Calculated properties

Li2Au5 intermetallic (space group C2/m, #12), (100) facet, 4.7 Å film by PBEsol -> surface energy γ 0.88 J/m2
manganese nickel titanium oxide (MnNiTiO4) (space group Imma, #74) by PBEsol (remark: not the ground state) -> calculated band-gap energy 0.00 eV
silver aluminum telluride (AgAlTe2) (space group R-3m, #166), (11-20) facet, 6.1 Å film by r2SCAN -> D(E) averaged from about 0.2 eV below to about 0.2 eV above E_F 0.233 states/eV per atom
Se (space group P3121, #152), substitutional Sb (SbSe), under -1% of biaxial strain in the (0001) plane, 1 in 27 by PBEsol -> a-axis lattice constant 4.017 angstrom, length of lattice vector c 5.217 angstrom, ⟨d⟩ from the doped site to its 2 NNs 2.670 angstrom, per-atom volume change ΔV/V_0 0.856 %
ordered Zn0.5Hg0.5S0.5Te0.5 (space group Pmm2, #25), Sb-on-Te substitution (SbTe), 1 in 8 by PBEsol -> energy of substitution 1.03 eV
bismuth titanium oxide (Bi2Ti4O11) (space group C2/m, #12), P-on-O substitution (PO) (site 2 of 6), 9.09% P by LDA+U (remark: doubtful) -> net spin magnetization integrated over the cell 0.313 Bohr magnetons, highest spin magnetic moment among all atomic sites 0.167 Bohr magnetons
Co6Pd intermetallic (space group C2/m, #12), (100) facet, 12.6 Å film by MEAM (force field) -> surface energy γ 2.13 J/m2
ordered In0.25Ga0.5Sc0.25N (space group P3m1, #156) by PET-OMAD-S (machine-learned potential) -> formation energy -0.68 eV atom⁻¹
SnSi3CGe3 (space group Amm2, #38) by PBE+D3(BJ) (remark: doubtful: it includes the strain energy of another functional's geometry) -> formation energy 0.22 eV atom⁻¹
Ti2NbAl3 intermetallic (space group P-3m1, #164), (10-10) facet, 15.6 Å film by PBE -> D(E) averaged from about 0.2 eV below to about 0.2 eV above E_F 0.781 states/eV per atom
SiC (space group P63/mmc, #194), (10-10) facet, 4.9 Å film by PBEsol -> D(E) averaged from about 0.2 eV below to about 0.2 eV above E_F 0.164 states/eV per atom
3C-AlN, (110) facet, 10.8 Å film by HSE06@PBE -> calculated band-gap energy 3.87 eV; vs measured: bulk AlN (zinc blende, F-43m): band gap = 5.34 eV (indirect)
ordered Ge0.5Si0.5O2 (space group C2, #5), (001) facet, 6.3 Å film by PBEsol -> calculated smallest direct gap 2.890 eV
InBP2 (space group R3m), (11-20) surface, 3.7 Å film by PBE -> electron affinity 4.19 eV
Mg2Ag5 intermetallic (space group Immm, #71) by revTPSS -> D(E) averaged from about 0.4 eV below to about 0.4 eV above E_F 0.277 states/eV per atom
ordered CuIn0.5Ga0.5O2 (space group Pmma, #51), Hg-on-Ga substitution (HgGa), 1 in 4 by r2SCAN0 (remark: doubtful: the k-mesh, or the interpolation on it, may be too coarse) -> calculated largest spacing between adjacent energy levels near the Fermi level 1.215 eV